Calculated properties

Calculations on ordered PbSnS₀.₅Te₀.₂₅Se₁.₂₅ [Pm, monoclinic] with DFT (r2SCAN) yield a Pb₂Sn₂SSe₃–Pb₂Sn₂STe₃ mixing energy (R3̄m endmembers as reference) of 3.874 meV atom⁻¹.
With PET-MAD-S 1.6 (machine-learned potential), we obtain for Ag3Cu2Al3 [R3m] a lowest zone-centre optic mode frequency (negative when imaginary) of 39.72 1/cm.
Calculations on ordered TiCoNiGa₀.₅Al₀.₅ [P4̄m2, tetragonal] with DFT (r2SCAN) yield a lattice parameter along the a axis of 4.134 angstrom and a length of lattice vector c of 5.860 angstrom.
With DFT (PBEsol), we obtain for Pt substituting for Ag in AgCd2GaS4 [Pmn21] (1 in 4) a net magnetic moment of the simulation cell (spin only) of 1 Bohr magnetons and a highest spin magnetic moment among all atomic sites of 0.384 Bohr magnetons.